DFT results

nickel titanium (space group P-3, #147) | r²SCAN | minimum titanium–nickel bond distance d<sub>min</sub>: 2.40 angstrom
Mg4Au2Sn (space group R-3m) | r²SCAN | elastic shear modulus: 17.6 GPa | E: 48.0 GPa | Poisson's coefficient ν: 0.36 | mass density: 6.93 g/cm^3 | bulk modulus: 57.6 GPa | universal anisotropy index (5G_V/G<sub>R</sub> + K<sub>V</sub>/K<sub>R</sub> − 6): 3.5
Y<sub>4</sub>Rh<sub>2</sub>CuGa intermetallic (space group P4/mmm, #123) | r²SCAN | average partial charge on yttrium by Bader partitioning: 1.57 e | average partial charge on rhodium by Bader partitioning: -1.96 e | average partial charge on copper by Bader partitioning: -1.18 e | average partial charge on gallium by Bader partitioning: -1.20 e
Fe₂USi₂ (space group I4/mmm, No. 139) | r²SCAN | magnetic moment at the U site: -2.26 μ_B | magnetic moment at the Fe site: 2.53 μ_B | magnetic moment at the Si site: -0.03 μ_B
BaGeSi (space group Pmmm) | r²SCAN | absorption cross section per particle volume (C<sub>abs</sub>/V) for a small sphere immersed in water, 400 to 700 nm: 11 μm²/μm³ | absorption cross section per particle volume (C<sub>abs</sub>/V) for a small sphere immersed in water, 700 to 1350 nm: 11 μm²/μm³
Rb<sub>3</sub>Tl<sub>3</sub>ZnF<sub>8</sub> (rubidium thallium zinc fluoride) (space group R-3m, #166) | r²SCAN | zinc 3d occupation number per atom: 10 | Zn 3d-band center vs. VBM (occupied states): -3.11 eV | fluorine 2p occupation number per atom: 5.7 | F 2p-band center vs. VBM (occupied states): -2.13 eV
ordered Hf<sub>0.5</sub>Ti<sub>0.5</sub>Si<sub>2</sub> (space group Amm2, #38) | r²SCAN | absorption cross section per particle volume (C<sub>abs</sub>/V) for a small sphere immersed in water, 400 to 700 nm: 9.4 μm²/μm³ | absorption cross section per particle volume (C<sub>abs</sub>/V) for a small sphere immersed in water, 700 to 1350 nm: 4.1 μm²/μm³
Ca<sub>7</sub>N<sub>2</sub>Sb<sub>3</sub> (space group I4/mmm, #139) | r2SCAN+rVV10 | antimony 5s occupation number per atom: 1.8 | Sb 5s-band center vs. E<sub>F</sub> (occupied states): -8.09 eV | antimony 5p occupation number per atom: 4.8 | Sb 5p-band center vs. E<sub>F</sub> (occupied states): -1.16 eV | nitrogen 2p occupation number per atom: 4.8 | N 2p-band center vs. E<sub>F</sub> (occupied states): -1.18 eV
Sr<sub>2</sub>Pd<sub>2</sub>Au intermetallic (space group Immm, #71) | r²SCAN | formation energy from the elements: -0.7 eV per atom
Sr<sub>2</sub>ScPt<sub>3</sub>As<sub>4</sub> (strontium scandium platinum arsenide) (space group P-4m2, #115) | r²SCAN | mean atoms-in-molecules (AIM) basin volume for Sr: 18.4 Å³ | mean atoms-in-molecules (AIM) basin volume for Sc: 11.9 Å³ | mean atoms-in-molecules (AIM) basin volume for Pt: 24.3 Å³ | mean atoms-in-molecules (AIM) basin volume for As: 21.6 Å³
K<sub>6</sub>Ti<sub>2</sub>O<sub>7</sub> (potassium titanium oxide) (space group P2<sub>1</sub>/c, #14) | r²SCAN | minimum titanium–oxygen bond distance d<sub>min</sub>: 1.80 angstrom | minimum potassium–oxygen bond distance d<sub>min</sub>: 2.64 angstrom
La<sub>2</sub>PtGa<sub>3</sub> intermetallic (space group Pmm2, #25) | r²SCAN | average partial charge on lanthanum by Bader partitioning: 1.55 e | average partial charge on platinum by Bader partitioning: -1.49 e | average partial charge on gallium by Bader partitioning: -0.54 e
NaZn<sub>2</sub>AlTe<sub>4</sub> (sodium zinc aluminum telluride) (space group I-42m, #121) | r2SCAN+rVV10 | ab-plane hole mass: 0.80 m_0 | hole effective mass along [001]: 0.67 m_0
ZnMnZrS<sub>4</sub> (zinc manganese zirconium sulfide) (space group Imma, #74) | r²SCAN | average partial charge on zinc by Bader partitioning: 1.00 e | average partial charge on manganese by Bader partitioning: 1.30 e | average partial charge on zirconium by Bader partitioning: 2.22 e | average partial charge on sulfur by Bader partitioning: -1.13 e
Cs<sub>2</sub>LiPuBr<sub>6</sub> (cesium lithium plutonium bromide) (space group P-3m1, #164) | r2SCAN+rVV10 | minimum lithium–bromine bond distance d<sub>min</sub>: 2.75 angstrom | minimum plutonium–bromine bond distance d<sub>min</sub>: 2.85 angstrom | minimum cesium–bromine bond distance d<sub>min</sub>: 3.84 angstrom
AuBiAs<sub>2</sub> (gold bismuth arsenide) (space group C2/m, #12) | r²SCAN | EFG tensor eigenvalue V<sub>zz</sub> for Bi: -27.0 ×10²¹ V/m² | asymmetry parameter of the electric field gradient at Bi: 0.82 | magnitude of the Bi quadrupole coupling constant: 276 MHz | highest ν<sub>NQR</sub>(Bi): 43.3 MHz | EFG tensor eigenvalue V<sub>zz</sub> for As: 7.17 ×10²¹ V/m² | asymmetry parameter of the electric field gradient at As: 0.94
MoAlSi (molybdenum aluminum silicide) (space group P3<sub>2</sub>12, #153) | r²SCAN | bulk modulus B: 190 GPa
silver hexathiohypodiphosphate (space group P2<sub>1</sub>/c, #14) | HSE | computed bandgap: 3.0 eV
rhombohedral dichromium triselenide (space group R-3, #148) | r²SCAN | mean atoms-in-molecules (AIM) basin volume for Cr: 10.7 Å³ | mean atoms-in-molecules (AIM) basin volume for Se: 27.0 Å³
CaScPt (space group P4/nmm) | r²SCAN | minimum scandium–platinum bond distance d<sub>min</sub>: 2.71 angstrom | minimum calcium–platinum bond distance d<sub>min</sub>: 3.17 angstrom
KCaCuH<sub>4</sub> (potassium calcium copper hydride) (space group P2<sub>1</sub>/m, #11) | r2SCAN shifted to the HSE06 gap | refractive index n (λ → ∞): 1.89 | ion-clamped dielectric constant: 3.59 | index of refraction n for 589 nm light: 1.97 | Δn (long-wavelength limit): 0.066 | birefringence Δn at 589 nm: 0.084 | reciprocal dispersive power: 15
MgCu<sub>6</sub>Al<sub>6</sub> intermetallic (space group Immm, #71) | r²SCAN | ω<sub>p</sub>: 5.22 eV | rms electron group velocity at E<sub>F</sub>: 7.09 ×10⁵ m/s | electrical resistivity times electron MFP: 13.6 ×10⁻¹⁶ Ω m² | smallest intraband plasma frequency: 4.96 eV | maximum plasma frequency: 5.67 eV | resistivity–mean free path product along the best axis: 12.3 ×10⁻¹⁶ Ω m²
Rb<sub>2</sub>Ca<sub>2</sub>NpO<sub>6</sub> (rubidium calcium neptunium oxide) (space group C2/m, #12) | r2SCAN shifted to the HSE06 gap | E<sub>onset</sub> (direct absorption, α = 1/μm): 5.36 eV | computed energy difference ΔE (absorption onset minus band gap): 1.06 eV | E<sub>onset</sub> (direct absorption, α = 10/μm): 5.45 eV | 589 nm absorption coefficient due to k-conserving transitions: 0.00 per μm | limiting efficiency of a 0.5-micrometre-thick solar cell based on the direct absorption spectrum: 0.0 %
Sr<sub>4</sub>PtAu<sub>3</sub> intermetallic (space group Pmm2, #25) | r²SCAN | formation energy from the elements: -0.8 eV per atom